crystal & symmetry & case & functional & remark & result \\
\hline
zinc selenate (ZnSeO₄) & F-43m & - & r2SCAN & doubtful & density of states within about 0.2 eV of the Fermi level 0.327 states/eV per atom \\
RbAsTe₂ & P4/mbm & - & PBEsol & - & density of states within about 0.2 eV of the Fermi level 0.695 states/eV per atom \\
titanium diselenide (TiSe₂) & P4₂/nmc & pressurized to 2 GPa & PBE & doubtful & density of states within about 0.2 eV of the Fermi level 0.249 states/eV per atom \\
ZrWZn₆ & P4/mmm & - & PW91 & - & density of states within about 0.2 eV of the Fermi level 0.298 states/eV per atom \\
MoSb & P63/mmc & - & LDA & - & density of states within about 0.2 eV of the Fermi level 0.666 states/eV per atom; mean Fermi velocity 4.006 10⁵ m/s \\
PtPdNi2Ge4 & Pm & -1.5% uniaxial strain along [010] & PBEsol & - & density of states within about 0.2 eV of the Fermi level 0.367 states/eV per atom; energy relative to the unstrained cell 1.106 meV/atom; uniaxial stress, positive in tension -1.516 GPa \\
Li₂NbBiSe₆ & R-3 & - & PBEsol & - & density of states within about 0.2 eV of the Fermi level 0.641 states/eV per atom \\
Co₂PtNi₂ & R-3m & - & r2SCAN+rVV10 & - & density of states within about 0.2 eV of the Fermi level 1.027 states/eV per atom; spin polarisation near the Fermi level -73.01 %; largest spin moment on one atom 1.965 μB \\
Co2Ge & P63/mmc & at 16 GPa & PBEsol & - & density of states within about 0.2 eV of the Fermi level 0.928 states/eV per atom \\
HfRuN₂ & P4/mmm & - & PBE & - & density of states within about 0.2 eV of the Fermi level 0.671 states/eV per atom; mean Fermi velocity 3.368 10⁵ m/s; spin polarisation near the Fermi level -39.11 %; largest spin moment on one atom 0.480 μB \\
HfZr₂CN₂ & I4mm & biaxial ε∥ = +2.4%, (001) plane & LDA (VWN) & - & density of states within about 0.2 eV of the Fermi level 0.289 states/eV per atom \\
CoAg & R-3m & - & LDA & - & density of states within about 0.2 eV of the Fermi level 1.283 states/eV per atom; mean Fermi velocity 2.991 10⁵ m/s; spin polarisation near the Fermi level -74.81 %; largest spin moment on one atom 1.737 μB \\
Ge2C3 & R3m & on the lattice of Si2C3 & SCAN & - & density of states within about 0.2 eV of the Fermi level 0.157 states/eV per atom \\
CSi₂ & P-3m1 & +0.75% uniaxial deformation along [11-20] & PBEsol & - & density of states within about 0.2 eV of the Fermi level 0.209 states/eV per atom; energy relative to the unstrained cell 0.251 meV/atom; uniaxial stress, positive in tension 1.287 GPa \\
molybdenum monocarbide (MoC) & P6₃/mmc & - & PBEsol & - & density of states within about 0.2 eV of the Fermi level 0.334 states/eV per atom \\
ordered Ge₀.₈₇₅Si₀.₁₂₅ & R3 & - & PBE & - & density of states within about 0.2 eV of the Fermi level 0.160 states/eV per atom \\
MoNbCN & R3m & - & PBE & - & density of states within about 0.2 eV of the Fermi level 0.388 states/eV per atom; mean Fermi velocity 5.236 10⁵ m/s \\
yttrium phosphide (YP) & Fm-3m & - & optB86b-vdW & - & density of states within about 0.2 eV of the Fermi level 0.108 states/eV per atom; shear modulus (Hill average) 62.04 GPa; Young's modulus (Hill average) 151.3 GPa; elastic constant C11 217.1 GPa; elastic constant C12 26.39 GPa; elastic constant C44 46.21 GPa \\
Sn4Ge3 & C2/m & at 8 GPa & RPBE+SOC & - & density of states within about 0.2 eV of the Fermi level 0.454 states/eV per atom \\
CaLuAl₄Ge₄ & P2/m & - & r2SCAN & - & density of states within about 0.2 eV of the Fermi level 0.188 states/eV per atom \\
FePTe₃ & - & free-standing 2D crystal, uniaxial ΔL/L0 = +4% along the in-plane direction orthogonal to a shortest lattice vector & WC & - & density of states within about 0.2 eV of the Fermi level 0.774 states/eV per atom; energy relative to the unstrained cell 8.625 meV/atom; uniaxial stress, positive in tension 1.812 N/m \\
tantalum disulfide (TaS₂) & - & free-standing 2D crystal, biaxial strain ε∥ = +1% & PBE & - & density of states within about 0.2 eV of the Fermi level 0.778 states/eV per atom; energy relative to the unstrained cell 3.121 meV/atom; mean in-plane stress, positive in tension 1.507 N/m \\
PdPtTe2 & P-3m1 & -1.2% uniaxial strain along [1-100] & PBE & - & density of states within about 0.2 eV of the Fermi level 0.547 states/eV per atom; energy relative to the unstrained cell 0.590 meV/atom; uniaxial stress, positive in tension -0.682 GPa \\
Hf₂Nb₂TiC₅ & R3m & - & PBE & - & density of states within about 0.2 eV of the Fermi level 0.295 states/eV per atom \\